cubic nickel germanate (Fd-3m), Se_Ni, Se doping level: 12.5%; r²SCAN+rVV10; calculated largest spacing between adjacent energy levels near the Fermi level 0.873 eV; calculated energy separation between the highest filled and lowest empty states 0.873 eV
monoclinic lutetium tantalate (P21/c), Hf_Ta, sublattice concentration 1/8; optB88-vdW; calculated largest spacing between adjacent energy levels near the Fermi level 3.765 eV; calculated energy separation between the highest filled and lowest empty states 0.000 eV
monoclinic SnTiHfS6 (Cm); rev-vdW-DF2; calculated largest spacing between adjacent energy levels near the Fermi level 0.478 eV; calculated energy separation between the highest filled and lowest empty states 0.478 eV
orthorhombic Zn3Mg4O7 (Imm2), Cl_O (site 2 of 7), Cl doping level: 7.14%; HSE06 hybrid DFT; calculated largest spacing between adjacent energy levels near the Fermi level 2.657 eV; calculated energy separation between the highest filled and lowest empty states 0.000 eV
zinc-blende InAs (F-43m), Mn substituting for In, 12.5% Mn; PBE0-1/3; calculated largest spacing between adjacent energy levels near the Fermi level 0.348 eV; calculated energy separation between the highest filled and lowest empty states 0.000 eV; cell spin magnetic moment 4 μ_B; maximum local spin moment 4.367 μ_B [lab value: undoped InAs (zincblende, F-43m): band gap = 0.35 eV (298 K, direct)]
Mg2Mo3O8 (P63mc); rev-vdW-DF2 (remark: doubtful: this method may have relaxed the cell to another structure than the given one); calculated largest spacing between adjacent energy levels near the Fermi level 0.859 eV; calculated energy separation between the highest filled and lowest empty states 0.859 eV
monoclinic WMnSr2O6 (P21/c), neutral V_O (site 1 of 3), cell size N_atoms = 40; HSE06 hybrid DFT (remark: not the ground state); calculated largest spacing between adjacent energy levels near the Fermi level 1.102 eV; calculated energy separation between the highest filled and lowest empty states 0.000 eV; cell spin magnetic moment 18 μ_B; maximum local spin moment 4.349 μ_B
monoclinic cadmium sulfide (Cm); DSH; calculated largest spacing between adjacent energy levels near the Fermi level 2.645 eV; calculated energy separation between the highest filled and lowest empty states 2.645 eV [lab value: CdS (wurtzite, P63mc): band gap = 2.42 eV (at Γ)]
tetragonal SnMnLi2Se4 (I-4), Sb_Mn, sublattice concentration 1/4; CAM-B3LYP; calculated largest spacing between adjacent energy levels near the Fermi level 1.766 eV; calculated energy separation between the highest filled and lowest empty states 0.000 eV; maximum local spin moment 4.516 μ_B [lab value: undoped SnMnLi2Se4 (orthorhombic): band gap = 2.03 eV]
α-cristobalite SiO2 (P41212), Nb substituting for Si, 25% Nb; r²SCAN+D3(BJ) (remark: doubtful: the cells may differ in a second way, such as a distortion that only some of them made, so their differences needn't come from the stated change); calculated largest spacing between adjacent energy levels near the Fermi level 3.216 eV; calculated energy separation between the highest filled and lowest empty states 1.798 eV [lab value: undoped SiO2 (phase not stated): band gap = 9.0 eV (indirect)]
chalcopyrite-type CuPN2, Te_Cu, sublattice concentration 1/8; PBE0; calculated largest spacing between adjacent energy levels near the Fermi level 1.685 eV; calculated energy separation between the highest filled and lowest empty states 1.685 eV; cell spin magnetic moment 1 μ_B; maximum local spin moment 0.199 μ_B
triclinic MoHf2O6 (P-1), vanadium on the molybdenum site, sublattice concentration 1/4; HISS (remark: doubtful); calculated largest spacing between adjacent energy levels near the Fermi level 1.948 eV
orthorhombic Ti2LaKO6 (Amm2); evGW@r²SCAN; calculated largest spacing between adjacent energy levels near the Fermi level 3.904 eV; calculated energy separation between the highest filled and lowest empty states 3.904 eV
orthorhombic Y2CsF7 (Cmmm), neutral V_F (site 1 of 3), cell size N_atoms = 40; HSE06 hybrid DFT; calculated largest spacing between adjacent energy levels near the Fermi level 6.444 eV; calculated energy separation between the highest filled and lowest empty states 1.415 eV; cell spin magnetic moment 1 μ_B; maximum local spin moment 0.053 μ_B
rutile (titanium dioxide), Zn_Ti, sublattice concentration 1/8; r²SCAN+rVV10; calculated largest spacing between adjacent energy levels near the Fermi level 2.454 eV; calculated energy separation between the highest filled and lowest empty states 0.000 eV [lab value: undoped TiO2 (rutile, P42/mnm): band gap = 3.0 eV (bulk)]
SnPtS3Se (C2/m), neutral S-on-Se antisite, 48-atom cell; evGW0@r²SCAN; calculated largest spacing between adjacent energy levels near the Fermi level 1.681 eV; calculated energy separation between the highest filled and lowest empty states 1.681 eV